{"compound": "ruthenium niobium oxide RuNbO5", "space_group": "P-1", "method": "HSE06+D3", "net moment [μB/atom]": 0.00}
{"compound": "Zr3MoN6", "space_group": "Cmcm", "method": "DFT (r2SCAN)", "net moment [μB/atom]": 0.00}
{"compound": "nickel gallium fluoride NiGaF5", "space_group": "Pnna", "method": "r²SCAN+U", "remark": "the magnetic order is undecided", "net moment [μB/atom]": 0.29}
{"compound": "francium sodium indium chloride Fr2NaInCl6", "space_group": "Fm-3m", "method": "HSEsol", "net moment [μB/atom]": 0.00}
{"compound": "sodium magnesium sulfide Na2MgS2", "space_group": "Ibam", "method": "r²SCANh", "net moment [μB/atom]": 0.00}
{"compound": "Li8Mn3Si4O15", "space_group": "Cmc21", "method": "r²SCAN+U", "net moment [μB/atom]": 0.00}
{"compound": "calcium bismuth zirconium sulfide CaBi2ZrS6", "space_group": "P2/c", "method": "DFT (r2SCAN)", "net moment [μB/atom]": 0.00}
{"compound": "ScTaO3S", "space_group": "Pmmm", "method": "r²SCAN+rVV10", "net moment [μB/atom]": 0.00}
{"compound": "silver zirconium niobium sulfide Ag3ZrNbS5", "space_group": "P3m1", "method": "r²SCAN+rVV10", "net moment [μB/atom]": 0.00}
{"compound": "OsSe6", "space_group": "P21", "method": "r²SCAN+rVV10", "net moment [μB/atom]": 0.00}
{"compound": "nickel boride Ni5B3", "space_group": "P-1", "method": "DFT (r2SCAN)", "net moment [μB/atom]": 0.00}
{"compound": "beta-tin Ge", "method": "DFT (r2SCAN)", "net moment [μB/atom]": 0.00}
{"compound": "KSr2Ti2OsO9", "space_group": "P-3m1", "method": "r²SCAN+U", "net moment [μB/atom]": 0.00}
{"compound": "PdCrSe3", "space_group": "P3", "method": "r²SCAN+rVV10", "remark": "the magnetic order is undecided", "net moment [μB/atom]": 0.60}
{"compound": "Cs2Au2CdBi2 intermetallic", "space_group": "Ibam", "method": "DFT (r2SCAN)", "net moment [μB/atom]": 0.00}
{"compound": "tetragonal GeO2", "method": "DFT (r2SCAN)", "net moment [μB/atom]": 0.00}
{"compound": "ZrSbN3", "space_group": "R3c", "method": "DFT (r2SCAN)", "net moment [μB/atom]": 0.00}
{"compound": "Nd5Co7BH9", "space_group": "P4/nmm", "method": "DFT (r2SCAN)", "remark": "4f moments left out; the magnetic order is undecided", "net moment [μB/atom]": 0.57}
{"compound": "MoOF2", "space_group": "C2", "method": "r²SCAN+U", "net moment [μB/atom]": 0.33}
{"compound": "Fe5AlGeSi3", "space_group": "R3m", "method": "DFT (r2SCAN)", "net moment [μB/atom]": 0.00}
{"compound": "Ta3V5Ru16ZnSi7", "space_group": "I-4m2", "method": "DFT (r2SCAN)", "net moment [μB/atom]": 0.00}
{"compound": "linzhiite (FeSi2)", "method": "OFR2", "net moment [μB/atom]": 0.00}
{"compound": "Rh2SiSe5", "space_group": "P-1", "method": "r²SCAN+rVV10", "net moment [μB/atom]": 0.00}
{"compound": "Co2TiIn intermetallic", "space_group": "Pmma", "method": "DFT (r2SCAN)", "remark": "the magnetic order is undecided", "net moment [μB/atom]": 0.58}
{"compound": "Fe5Co3Al20", "space_group": "Amm2", "method": "DFT (r2SCAN)", "net moment [μB/atom]": 0.08}
{"compound": "Zn2Al2PN5", "space_group": "Cc", "method": "r²SCAN+rVV10", "net moment [μB/atom]": 0.00}
{"compound": "HfF4", "space_group": "P21/c", "method": "r²SCAN+rVV10", "net moment [μB/atom]": 0.00}
{"compound": "scandium silicide Sc2Si", "space_group": "P-62m", "method": "DFT (r2SCAN)", "net moment [μB/atom]": 0.64}
{"compound": "Bi2IrO7", "space_group": "C2/c", "method": "r²SCAN+rVV10", "net moment [μB/atom]": 0.00}
{"compound": "lanthanum osmium oxide La3Os3O11", "space_group": "Pn-3", "method": "DFT (r2SCAN)", "remark": "the magnetic order is undecided", "net moment [μB/atom]": 0.06}
{"compound": "KMn4As3", "space_group": "P4/mmm", "method": "r²SCAN+rVV10", "net moment [μB/atom]": 2.50}
{"compound": "Zr3CoZn intermetallic", "space_group": "Pnn2", "method": "DFT (r2SCAN)", "net moment [μB/atom]": 0.00}